First-principles data

According to r²SCAN, Ti4Zr in I4/m has a Ti–Ti nearest-neighbor distance of 2.83 Å and a nearest-neighbour bond length d(Zr–Ti) of 2.99 Å.

At the r²SCAN level, SnCu5U in P6_3/mmc shows a Cu–Cu nearest-neighbor distance of 2.48 Å, a nearest-neighbour bond length d(Cu–Sn) of 2.64 Å and a nearest-neighbour bond length d(U–Cu) of 2.86 Å.

At the r²SCAN level, Mg2PSe in Cm shows a P–P nearest-neighbor distance of 2.30 Å, a nearest-neighbour bond length d(Mg–P) of 2.46 Å and a nearest-neighbour bond length d(Mg–Se) of 2.59 Å.

According to r²SCAN, Mn2YGeSi in I4mm has a nearest-neighbour bond length d(Ge–Si) of 2.45 Å, a nearest-neighbour bond length d(Mn–Si) of 2.45 Å and a nearest-neighbour bond length d(Y–Si) of 3.11 Å.

At the r²SCAN level, Ti4ZnAl4 in I4/mmm shows a nearest-neighbour bond length d(Ti–Al) of 2.75 Å and a nearest-neighbour bond length d(Zn–Al) of 2.80 Å.

At the r2SCAN+U+rVV10 level, InMn2Cs3Br9 in P-3m1 shows a nearest-neighbour bond length d(Mn–Br) of 2.67 Å, a nearest-neighbour bond length d(In–Br) of 2.83 Å and a nearest-neighbour bond length d(Cs–Br) of 3.86 Å.

According to r²SCAN, RhLaSi2 in R-3m has a nearest-neighbour bond length d(Rh–Si) of 2.45 Å and a nearest-neighbour bond length d(La–Si) of 3.12 Å.

At the r²SCAN level, Nb3Sb2S6 in P6_3/mcm shows a nearest-neighbour bond length d(Nb–S) of 2.46 Å and a nearest-neighbour bond length d(Sb–S) of 2.73 Å.

According to r2SCAN+rVV10, Sr3Ba3As2P4 in P-62m has a P–P nearest-neighbor distance of 2.37 Å, an As–As nearest-neighbor distance of 2.43 Å, a nearest-neighbour bond length d(Ba–P) of 3.14 Å and a nearest-neighbour bond length d(Sr–As) of 3.27 Å.

At the r²SCAN level, TaCr3Na3Se8 in R-3m shows a nearest-neighbour bond length d(Cr–Se) of 2.57 Å, a nearest-neighbour bond length d(Ta–Se) of 2.61 Å and a nearest-neighbour bond length d(Na–Se) of 2.97 Å.

According to r²SCAN, MgLaGeSi in I4_1/amd has a nearest-neighbour bond length d(Ge–Si) of 2.38 Å, a nearest-neighbour bond length d(Mg–Ge) of 2.81 Å and a nearest-neighbour bond length d(La–Si) of 3.16 Å.

According to r²SCAN, CoPd3Pt4 in I4/mmm has a nearest-neighbour bond length d(Co–Pt) of 2.72 Å, a nearest-neighbour bond length d(Pd–Pt) of 2.72 Å and a Pd–Pd nearest-neighbor distance of 2.74 Å.

At the r2SCAN+rVV10 level, Ba6BiP3 in P21/m shows a nearest-neighbour bond length d(Ba–P) of 3.12 Å and a nearest-neighbour bond length d(Ba–Bi) of 3.61 Å.

At the r2SCAN+rVV10 level, Cs2NbI2Br4 in I4/mmm shows a nearest-neighbour bond length d(Nb–Br) of 2.58 Å, a nearest-neighbour bond length d(Nb–I) of 2.82 Å and a nearest-neighbour bond length d(Cs–Br) of 3.89 Å.

At the r2SCAN+U level, V4Cu3O12 in Im-3 shows a nearest-neighbour bond length d(V–O) of 1.89 Å and a nearest-neighbour bond length d(Cu–O) of 1.95 Å.

According to r²SCAN, CoZr2Sc in P4mm has a nearest-neighbour bond length d(Sc–Co) of 2.75 Å, a nearest-neighbour bond length d(Zr–Co) of 2.76 Å and a Zr–Zr nearest-neighbor distance of 3.14 Å.

At the r2SCAN+U level, FeNiF4 in Pnc2 shows a nearest-neighbour bond length d(Ni–F) of 2.00 Å and a nearest-neighbour bond length d(Fe–F) of 2.03 Å.

According to r²SCAN, BiBaO2F in P2_1/m has a nearest-neighbour bond length d(Bi–O) of 2.05 Å and a nearest-neighbour bond length d(Ba–F) of 2.61 Å.

According to r²SCAN, Nb3Ga2 in P4/mbm has a Ga–Ga nearest-neighbor distance of 2.45 Å and a nearest-neighbour bond length d(Nb–Ga) of 2.62 Å.

According to r2SCAN+U, EuMnFeCmO6 in F-43m has a nearest-neighbour bond length d(Mn–O) of 1.88 Å, a nearest-neighbour bond length d(Fe–O) of 1.96 Å, a dNN(Cm–O) of 2.71 Å and a nearest-neighbour bond length d(Eu–O) of 2.71 Å.

According to r²SCAN, Zn5Pd2Ca in Immm has a nearest-neighbour bond length d(Pd–Zn) of 2.49 Å and a nearest-neighbour bond length d(Ca–Pd) of 3.09 Å.

At the r2SCAN+U level, NpLuBa2O6 in Fm-3m shows a nearest-neighbour bond length d(Np–O) of 2.14 Å, a nearest-neighbour bond length d(Lu–O) of 2.19 Å and a nearest-neighbour bond length d(Ba–O) of 3.06 Å.

At the r²SCAN level, AST zeolite SiO2 in Fm-3m shows a nearest-neighbour bond length d(Si–O) of 1.59 Å.

According to r2SCAN+U, PtCoPbO6 in P-31c has a nearest-neighbour bond length d(Co–O) of 1.89 Å, a nearest-neighbour bond length d(Pt–O) of 1.96 Å and a nearest-neighbour bond length d(Pb–O) of 2.22 Å.

At the r2SCAN+rVV10 level, Bi2KRb2 in C2/c shows a Bi–Bi nearest-neighbor distance of 2.98 Å, a nearest-neighbour bond length d(Rb–Bi) of 3.67 Å and a nearest-neighbour bond length d(K–Bi) of 3.79 Å.

According to r²SCAN, Al5AuIrLa in Imm2 has a nearest-neighbour bond length d(Ir–Al) of 2.37 Å, a nearest-neighbour bond length d(Au–Al) of 2.46 Å and a nearest-neighbour bond length d(La–Au) of 3.29 Å.

At the r2SCAN+rVV10 level, C12H10Br4 in P-1 shows a nearest-neighbour bond length d(C–H) of 1.08 Å, a C–C nearest-neighbor distance of 1.38 Å and a nearest-neighbour bond length d(C–Br) of 1.96 Å.

According to r²SCAN, Ba2In4Ga3Ge in P-4m2 has a nearest-neighbour bond length d(In–Ga) of 2.71 Å, a nearest-neighbour bond length d(In–Ge) of 2.81 Å and a nearest-neighbour bond length d(Ba–Ga) of 3.64 Å.

At the r2SCAN+rVV10 level, Tl3Y2ScS6 in C2/m shows a nearest-neighbour bond length d(Sc–S) of 2.62 Å, a nearest-neighbour bond length d(Y–S) of 2.73 Å and a nearest-neighbour bond length d(Tl–S) of 3.17 Å.

At the r²SCAN level, RhZnLiF6 in P4_2nm shows a nearest-neighbour bond length d(Rh–F) of 1.98 Å, a nearest-neighbour bond length d(Li–F) of 2.01 Å and a nearest-neighbour bond length d(Zn–F) of 2.01 Å.

At the r2SCAN+rVV10 level, Ba4Pd2Bi5 in P2/m shows a Pd–Pd nearest-neighbor distance of 2.72 Å, a nearest-neighbour bond length d(Pd–Bi) of 2.73 Å, a Bi–Bi nearest-neighbor distance of 3.15 Å and a nearest-neighbour bond length d(Ba–Pd) of 3.53 Å.

At the r²SCAN level, Rh5VNb4 in P4/mmm shows a nearest-neighbour bond length d(V–Rh) of 2.59 Å and a nearest-neighbour bond length d(Nb–Rh) of 2.78 Å.